DFT results

Within DFT-r2SCAN, the (101) face of Mg₄Pt₅Al (P4/mmm) (8.6 Å thick film) is found to have a work function of 4.06 eV.